First-principles data

Formula & Space group & Functional & Formation energy per atom [eV atom⁻¹] \\
\hline
Zr$_2$GeSiO$_8$ & #82 & PBEsol & -2.95 \\
NiZrAs & #62 & PBE & -0.90 \\
ScNbTe3 & R-3 & PET-OMAD-S (machine-learned potential) & -0.75 \\
Sn$_3$Hf$_3$N$_8$ & #166 & PBE & -0.74 \\